DFT results

crystal; space group; theory; result
thallium jarosite (TlFe3S2O14H6); -; r2SCAN+U; "first moment of the normalized thallium partial phonon density of states 56 cm-1; first moment of the normalized iron partial phonon density of states 245 cm-1; first moment of the normalized hydrogen partial phonon density of states 1656 cm-1; first moment of the normalized sulfur partial phonon density of states 675 cm-1; first moment of the normalized oxygen partial phonon density of states 470 cm-1"
BaAsS3; P21/c; r2SCAN+rVV10; "first moment of the normalized barium partial phonon density of states 80 cm-1; first moment of the normalized arsenic partial phonon density of states 228 cm-1; first moment of the normalized sulfur partial phonon density of states 219 cm-1"